SevenNet-l3i5 (machine-learned potential) run on rhombohedral AlTi5SiC3 [#160] finished: frequency of the lowest Γ-point optical mode (negative values denote imaginary frequencies) = 74.23 cm^-1
DFT-LDA run on hexagonal osmium [#194], +2% (11-20) biaxial strain finished: frequency of the lowest Γ-point optical mode (negative values denote imaginary frequencies) = 156.0 cm^-1
PET-OMAD-S (machine-learned potential) run on orthorhombic Ti3ZrSi4 [#25] finished: frequency of the lowest Γ-point optical mode (negative values denote imaginary frequencies) = 63.18 cm^-1
DFT-LDA run on trigonal GeSi2 [#164] finished: frequency of the lowest Γ-point optical mode (negative values denote imaginary frequencies) = 74.64 cm^-1
MACE-MPA-0+D3(BJ) (machine-learned potential) run on monoclinic HfGeSi4O12 [#5] finished: frequency of the lowest Γ-point optical mode (negative values denote imaginary frequencies) = 46.95 cm^-1
DFT (PBEsol) run on MoV3O8 [C2/m] finished: frequency of the lowest Γ-point optical mode (negative values denote imaginary frequencies) = -132.4 cm^-1
DFT (PBEsol) run on orthorhombic ZnMg5O6 [#65], at p = 7.5 GPa finished: frequency of the lowest Γ-point optical mode (negative values denote imaginary frequencies) = 178.5 cm^-1, ε∞ (isotropic average) = 3.436, n∞ (orientational average) = 1.854
DFT-LDA run on hexagonal germanium carbide [#194], at p = 2 GPa finished: frequency of the lowest Γ-point optical mode (negative values denote imaginary frequencies) = 29.35 cm^-1
MACE-MPA-0 (machine-learned potential) run on MnCo2B [Pnma] finished: frequency of the lowest Γ-point optical mode (negative values denote imaginary frequencies) = 111.8 cm^-1
MACE-MPA-0 (machine-learned potential) run on orthorhombic MoIrO5 [#38] finished: frequency of the lowest Γ-point optical mode (negative values denote imaginary frequencies) = 38.25 cm^-1
DFT (PBE) run on CaLaTa2O6 [Fm-3m] finished: frequency of the lowest Γ-point optical mode (negative values denote imaginary frequencies) = -147.4 cm^-1
DFT (PBEsol) run on WMoCSi [P3m1] finished: frequency of the lowest Γ-point optical mode (negative values denote imaginary frequencies) = 168.7 cm^-1
DFT (PBEsol) run on tetragonal In3AsSb2 [#119] finished: frequency of the lowest Γ-point optical mode (negative values denote imaginary frequencies) = 35.16 cm^-1
DFT (PBEsol) run on cubic Sc3HfN4 [#221] finished: frequency of the lowest Γ-point optical mode (negative values denote imaginary frequencies) = 200.3 cm^-1
DFT (PBE) run on TaNb2W4Al [P4/mmm] finished: frequency of the lowest Γ-point optical mode (negative values denote imaginary frequencies) = 98.10 cm^-1
PET-OMAD-S+D3(BJ) (machine-learned potential) run on spinel CaY2S4 finished: frequency of the lowest Γ-point optical mode (negative values denote imaginary frequencies) = 46.40 cm^-1
MACE-MPA-0 (machine-learned potential) run on cubic Ti3SiGe4 [#215] finished: frequency of the lowest Γ-point optical mode (negative values denote imaginary frequencies) = 43.03 cm^-1
GFN1-xTB (tight binding) run on orthorhombic In3P2As [#44] finished: frequency of the lowest Γ-point optical mode (negative values denote imaginary frequencies) = 39.72 cm^-1
PET-OMat-S (machine-learned potential) run on trigonal Al3LaBa2O9 [#164] finished: frequency of the lowest Γ-point optical mode (negative values denote imaginary frequencies) = 90.15 cm^-1
DFT (PBEsol) run on tetragonal tantalum phosphide [#109], -1.6% [100] uniaxial strain finished: frequency of the lowest Γ-point optical mode (negative values denote imaginary frequencies) = 143.6 cm^-1
DFT (PBEsol) run on wurtzite mercury selenide, constrained to the CdSe lattice finished: frequency of the lowest Γ-point optical mode (negative values denote imaginary frequencies) = 16.66 cm^-1
MACE-MPA-0 (machine-learned potential) run on rhombohedral Al4CuPt3 [#146] finished: frequency of the lowest Γ-point optical mode (negative values denote imaginary frequencies) = 83.47 cm^-1
DFT-LDA run on cubic IrMoSi [#216] finished: frequency of the lowest Γ-point optical mode (negative values denote imaginary frequencies) = 250.5 cm^-1
DFT (PBEsol) run on rhombohedral AlZnScO4 [#160], -3% (0001) biaxial strain finished: frequency of the lowest Γ-point optical mode (negative values denote imaginary frequencies) = 102.9 cm^-1